Computed values

Zn3Pt6CoNi2 (C2/m, No. 12)
functional: MACE-MPA-0 (machine-learned potential)
lowest zone-center optical phonon frequency (negative if imaginary): 34.05 1/cm

face-centered cubic Au, +3% biaxial strain in the (111) plane
functional: DFT (PBEsol)
ρ_ph(300 K) in the ab plane: 2.845 μΩ·cm
phonon-limited electrical resistivity ρ_c at room temperature: 2.446 μΩ·cm
total EPC strength λ: 0.192
electron MFP at room temperature: 32.75 nm
observed: unstrained Au (Fm-3m): resistivity 2.2 μΩ cm (bulk value), electron–phonon coupling constant 0.13 (femtosecond pump-probe reflectivity); unstrained Au (fcc, Fm-3m): resistivity 2.2 μΩ cm (293 K)

Rh6ZnAgGa4 (I4/mmm)
functional: r2SCAN meta-GGA
density of electronic states g(E) within roughly 0.4 eV on either side of the Fermi level: 0.325 states/eV per atom
highest Γ-point phonon frequency of the simulation cell: 249.6 1/cm
ΔE_mix vs. P4/mmm Rh3ZnGa2 and P4/mmm Rh3AgGa2: 19.19 meV atom⁻¹

Sr4ZnIn (P4/mmm)
functional: DFT-LDA
density of electronic states g(E) within roughly 0.2 eV on either side of the Fermi level: 0.815 states/eV per atom

Ba2MgS2Br2 (I4/mmm, No. 139), -2% biaxial strain in the (100) plane
functional: DFT (PBEsol)
low-frequency dielectric constant: 13.2

K4ZnBi2 (R-3m, No. 166)
functional: r2SCAN meta-GGA
computed E_g: 0.84 eV

RhGa3 (Pm-3m, No. 221)
functional: r2SCAN meta-GGA
computed E_g: 0.00 eV

HP-Bi2O3
functional: evGW@r2SCAN
computed direct band gap: 2.566 eV
observed: Bi2O3 (β, tetragonal, P-421c): band gap 2.58 eV

MgNiP (P-6m2)
functional: HSE06 hybrid DFT
computed E_g: 0.00 eV

Zr2TiGeO8 (C222, No. 21)
functional: PET-OMAD-S (machine-learned potential)
V/N: 12.5 Å^3/atom

InSbSe3 (Cmc21, No. 36), +1.5% uniaxial strain along [100]
functional: MACE-MPA-0+D3(BJ) (machine-learned potential)
V/N: 26.3 Å^3/atom

YNiSi (P-6m2, No. 187), on the lattice of YAuSi
functional: r2SCAN meta-GGA
remark: doubtful: it relaxed to a cell whose proportions differ from the given one's by over 8%
directionally averaged resistivity–mean free path product: 10.64 10⁻¹⁶ Ω m²
bulk resistivity × MFP, basal plane: 12.39 10⁻¹⁶ Ω m²
out-of-plane (c-axis) ρλ product: 8.299 10⁻¹⁶ Ω m²

Na2BeGeSe3S (P1), +1.5% biaxial strain in the (001) plane
functional: DD-RSH-CAM
computed E_g: 3.77 eV

HgSnSe2 (P4/mmm, No. 123)
functional: HSE06 hybrid DFT
formation energy: -0.26 eV per atom

Rb4HICl2 (Cmmm, No. 65)
functional: DFT (PBEsol)
elastic-constant Debye temperature T_D: 151.3 K

Ag2ZrF6 (P-31m)
functional: r2SCAN meta-GGA
lowest zone-center optical phonon frequency (negative if imaginary): 25.80 1/cm
⟨ε_∞⟩: 2.630
mean long-wavelength refractive index: 1.622
n_e − n_o: -0.001

InSbS4 (P2/m)
functional: HSE06+D3
computed direct band gap: 1.623 eV

Rh4NiAu (P4/mmm)
functional: PBEsol+DMFT
maximum long-time d-shell magnetic moment in the paramagnetic phase: 0.235 μB
maximum short-time (τ = 0) d-shell moment: 1.312 μB
quasiparticle mass enhancement: 1.367

TiMnRhGe (F-43m)
functional: DFT (PBEsol)
formation energy: -0.62 eV per atom

KCu4S3 (P4/mmm, No. 123)
functional: DFT-LDA
density of electronic states g(E) within roughly 0.2 eV on either side of the Fermi level: 0.413 states/eV per atom

In3AlP4 (P3m1, No. 156)
functional: SCAN+rVV10
V/N: 24.1 Å^3/atom

Hg2Cd4TeSSe4 (Cm, No. 8)
functional: SG4
formation energy: -0.37 eV per atom

Sn13C (I-4m2)
functional: DFT (PBEsol)
formation energy: 0.26 eV per atom

TaNi6Sn (P4/mmm, No. 123)
functional: HSE06 hybrid DFT
formation energy: -0.24 eV per atom

TaNi3 (Pmmn)
functional: PBEsol+SOC
density of electronic states g(E) within roughly 0.2 eV on either side of the Fermi level: 0.619 states/eV per atom

Sr3GeO (Imma, No. 74)
functional: r2SCAN meta-GGA
average electron effective mass: 0.14 m_e

NbNi2 (Immm, No. 71)
functional: DFT (PBEsol)
bulk modulus B_0: 218 GPa

MoCo (P4/mmm, No. 123)
functional: MACE-MPA-0 (machine-learned potential)
V/N: 13.0 Å^3/atom

Ag4AuSn (C2, No. 5)
functional: MACE-MPA-0 (machine-learned potential)
polycrystalline shear wave velocity: 1.323 km s⁻¹
elastic-constant Debye temperature T_D: 166.9 K

MoIr (P4/mmm, No. 123), on the lattice of VIr
functional: HSE06 hybrid DFT
lowest zone-center optical phonon frequency (negative if imaginary): 175.7 1/cm

C54 TiGe2, +1% biaxial strain in the (001) plane
functional: DFT-LDA
remark: without LO-TO splitting
highest phonon wavenumber at q = 0 (without LO–TO splitting): 321 1/cm

GaB3Sb2As2 (Cm, No. 8), -1% uniaxial strain along [010]
functional: LAK
remark: doubtful: the gap is so narrow that the bands may be crossed or inverted
computed direct band gap: 0.288 eV